First-principles data

* adsorbed C$_2$H$_5$ on Si-terminated TaSi$_2$(10$\bar{1}$2): optB88-vdW//rev-vdW-DF2 (remark: the same calculation in rev-vdW-DF2 missed its lab check) E$_{form}$ using CH$_4$ gas and H$_2$ gas as references 0.63 eV
* sapphire (Al$_2$O$_3$), pair made of a Ge substitutional on Al and an interstitial H atom, most stable configuration of each charge state: DD-r2SCAN (remark: not checked against measurements) (0/−) defect level above the top of the valence band 7.09 eV, pressure coefficient of ε(0/-1) − E$_V$ 38 meV/GPa, ∂(E$_{CBM}$ − ε(0/-1))/∂P 12 meV/GPa
* pristine β-Si$_3$N$_4$(0001), band of the N-C stretch of CH2 bonded to C and N (mixed with the N-C stretch of CH3 bonded to N; skeletal bend at Si bonded to four N; the highest in wavenumber of 3 such; one mode per cell) at the reacting site after the step Hf(NEtMe)4 → Hf(NEtMe)3* + NEtMe*, 1.5 nm² surface cell: r2SCAN+rVV10 (remark: not checked against measurements; the product may have lower forms) IR intensity per cell with the field normal to the surface 0.0 km/mol
* bare Ru(0001), reaction C6H6N* + H2O → aniline + OH* at a full inhibitor layer of aniline (bound by aniline → C6H6N* + ½ H2; 1.9 per nm²), 1.57 nm² cell, gas at 10 Pa: transition-state theory on optB88-vdW//r2SCAN+rVV10 (remark: r2SCAN+rVV10 missed its lab check on layers' densities and losses) log k$_b$ (base 10, backward reaction, s⁻¹) at 250 °C 12.5, −k$_B$ d ln k$_{des}$/d(1/T) of the gaseous product at 250 °C 2.46 eV, log10(k$_{des}$/s⁻¹) of the gaseous product at 250 °C -4.0, log10 γ (γ = reaction probability per collision) at 250 °C -13.1
* P42/nmc tetragonal Hf$_{0.5}$Zr$_{0.5}$O$_2$, Ca on 6.25% of cation sites, compensating O vacancies on 3.12% of O sites, stress-free, Hf$_{15}$Zr$_{15}$Ca$_2$O$_{62}$ SQS supercell, one configuration: HSE (remark: the same calculation in r2SCAN+rVV10 missed its lab check; the tetragonal cell is distorted, and is tetragonal only on average) average low-frequency dielectric constant at constant strain 34.1, lowest principal low-frequency permittivity at constant strain, electronic plus ionic 25.2, ε$_2$^S (static, ε$_1$^S ≤ ε$_2$^S ≤ ε$_3$^S, principal values) 31.5, largest eigenvalue of the static dielectric tensor at fixed strain 45.5
* an isolated pair of neutral Ar atoms, lowest electronic state found, head-on collision, by centre-of-mass energy: scalar-relativistic PBE0 (remark: the same calculation in r2SCAN missed its lab check on noble gases' repulsion below 80 eV) minimum internuclear distance at a collision energy of 1 eV 2.429 Å, minimum internuclear distance at a collision energy of 3 eV 2.114 Å, minimum internuclear distance at a collision energy of 10 eV 1.742 Å, minimum internuclear distance at a collision energy of 30 eV 1.363 Å, minimum internuclear distance at a collision energy of 100 eV 0.986 Å, minimum internuclear distance at a collision energy of 300 eV 0.717 Å
* RuCp2 adsorbed on bare AlN(10-10), molecular adsorbate, areal density 1.08 nm⁻²: rev-vdW-DF2//r2SCAN+rVV10 (remark: not checked against measurements; partly dissociated, with a bond stretched by over 18%) E$_{ads}$ (negative for stable adsorption) -1.17 eV
* gas-phase reaction Zr(SiH3)4 → Zr(SiH3)3 + SiH3: a collision-limit estimate on r2SCAN-D4//PBE0-D3(BJ) (remark: not checked against measurements) log10 of the upper-bound first-order rate constant (s⁻¹) in the high-pressure limit at 200 °C -5.9, log10 of the upper-bound first-order rate constant (s⁻¹) in the high-pressure limit at 300 °C -1.8, log10 of the upper-bound first-order rate constant (s⁻¹) in the high-pressure limit at 400 °C 1.1
* anatase TiO2 with 3 Ga for Ti and 1 interstitial Ga in 12 formula units, lowest arrangement found, stress-free, space group P1, the ideal anatase cell's axes a ≤ b: LDA (remark: not checked against measurements; includes local shifts around the defects) mean polar off-centring of titanium along the a axis 0.005 Å, mean polar displacement Δ_Ti along b 0.017 Å, avg. Ti polar shift ∥ c 0.016 Å, ionic contribution to the polarization based on formal charges 9.2 μC/cm²
* low-density amorphous SiO$_2$, one Ne atom: transition-state theory on rev-vdW-DF2 on r2SCAN+rVV10 geometries (remark: not checked against measurements; the glass is a bond-switching model; may be far too high, as there is hardly a barrier; uncertain by an order of magnitude or more; a real film may be far more permeable; in some cells the barrier is only a lower bound for its path, or a lower path may be missing, or the top is approximate, as no saddle converged) log10 of the permeability coefficient in mol/(m·s·Pa) at infinite dilution and 25 °C, median over 5 simulation cells -12.0, log10 of the permeability coefficient in mol/(m·s·Pa) at infinite dilution and 200 °C, median over 5 simulation cells -12.2, log10 of the permeability coefficient in mol/(m·s·Pa) at infinite dilution and 400 °C, median over 5 simulation cells -12.2, log10 of the permeability coefficient in mol/(m·s·Pa) at infinite dilution and 900 °C, median over 5 simulation cells -12.3
* gas-phase reaction Ti(OH)3 → Ti(OH)2 + OH: ωB97M(2)//PBE0-D3(BJ) (remark: not checked against measurements) bond-breaking enthalpy at 298 K 494.8 kJ/mol
* Zn(C2H5)F adsorbed on W(110): rev-vdW-DF2 (remark: an adsorbate has partly split) shortest adsorbate-to-substrate Zn–W bond distance 2.71 Å, shortest adsorbate-to-substrate F–W bond distance 1.98 Å, d_Zn–C of the adsorbed species 1.97 Å, d_C–H of the adsorbed species 1.10 Å, C-C bond length of the adsorbed species 1.52 Å, d_Zn–F of the adsorbed species 2.31 Å